Computed values

| Compound | System | Functional | Remark | Arrhenius activation energy of molecular desorption (250 °C) [eV] | Log10 of the prefactor of molecular desorption in s⁻¹ (250 °C) | Log10 of the rate constant of molecular desorption in s⁻¹ (150 °C) | Log10 of the rate constant of molecular desorption in s⁻¹ (250 °C) | Log10 of the rate constant of molecular desorption in s⁻¹ (350 °C) | Log10 of the rate constant of molecular desorption in s⁻¹ (450 °C) |
|---|---|---|---|---|---|---|---|---|---|
| methylated amorphous SiO2 with 2.8 Si-CH3/nm² and 1.4 OH/nm² (model of SiOCH) | bis(N,N'-diisopropylacetamidinato)cobalt adsorbed, 1.45 nm² supercell | transition-state theory on r²SCAN+rVV10 | not checked against measurements; one patch of a glass that a learned potential made; the slab may have a lower form | 1.01 | 20.2 | 8.2 | 10.5 | 12.1 | 13.2 |